LaB6 in Pm-3m | PW91 (remark: doubtful: it includes the strain energy of another functional's geometry) | formation energy -0.6 eV/atom; vs experiment: formation enthalpy -400.4 kJ/mol, or -0.5928 eV/atom (298 K, solution calorimetry in Pt)